When tetragonal BiCuOTe (P4/nmm) (under uniaxial strain of -0.75% in the [100] direction) is calculated with r²SCAN, the atomic volume is 19.5 Å3/atom.
When tetragonal CoCu$_{2}$Br$_{4}$ (I$\bar{4}$2m) is calculated with SevenNet-0 (machine-learned potential), the enthalpy of formation is -0.39 eV/atom.
We ran HISS on cubic Ni$_{5}$Sc (F$\bar{4}$3m) (remark: without LO-TO splitting) and found that its top zone-centre optical mode is 406 cm^-1.
When monoclinic Zr$_{2}$HfSe$_{5}$S (Cm) is calculated with HSE06+D3, the atomic volume is 25.4 Å3/atom.
We ran r²SCAN on LiCd2GaSe4 (I-4) and found that its harmonic average of the effective mass of holes over crystal directions is 0.394 m0.
When monoclinic ordered GeBiTe$_{0.5}$Se$_{2.5}$ (Cm) is calculated with rVV10, the G$_{Hill}$ is 13.13 GPa, the Young's modulus (Voigt–Reuss–Hill average) is 34.10 GPa, the Γ-point frequency of the computational cell's topmost phonon branch is 289.4 cm^-1, the formation energy referenced to the P$\bar{3}$1m phases of GeBiTe$_{3}$ and GeBiSe$_{3}$ is 2.609 meV per atom and the ν$_{H}$ is 0.298.
When Ba3BPO3 (P63/mmc) is calculated with r²SCAN, the static ε$_{r}$ is 14.8.
When trigonal ordered In$_{0.125}$Ga$_{0.875}$Se$_{0.75}$S$_{0.25}$ (P3m1) (at 1.5 GPa) is calculated with r2SCAN+D3(BJ), the calculated bandgap energy is 1.37 eV.